P2TeS8 (C2/m) by DFT-LDA -> theoretical band-gap energy 0.6 eV